## TaFeAs in P6̄2m
PET-OMat-S (machine-learned potential) results
mean atomic volume: 14.1 Å3/atom

## TiMnO4 in P21/c, -2% biaxial strain in the (001) plane
HSE results
calculated smallest valence-to-conduction band gap at the same k-point: 2.281 eV
highest spin moment of any atom: 2.874 Bohr magnetons

## R-Nb₂O₅, +1% (010) biaxial strain
LAK results
calculated smallest valence-to-conduction band gap at the same k-point: 3.447 eV
observed: unstrained Nb2O5 (orthorhombic, Pbam): band gap = 3.5 eV

## MgHF in Pmn2₁
WC results
hole effective mass (harmonic mean over directions): 1.260 m_e
median photon energy of the optical transitions: 8.502 eV

## Rb₃NbO₄ in I4̄2m
HSE06+BSE results
E_b^exc of the direct-exciton ground state: 1.095 eV
refractive index at 589 nm including excitonic effects: 1.690

## Y₂In₄O₉ in Cm, +2% biaxial strain parallel to (001), zero out-of-plane strain
r²SCAN results
strain-induced change in total energy: 10.95 meV/atom
average of the two in-plane principal stresses (tension taken as positive): 6.919 GPa

## Sc₄Pt₃Zn in P4/mmm
GGA-PBEsol results
mean atomic volume: 17.4 Å3/atom

## Cu₂InBSe₄ in Aem2
PET-OMat-S (machine-learned potential) results
bulk modulus: 64 GPa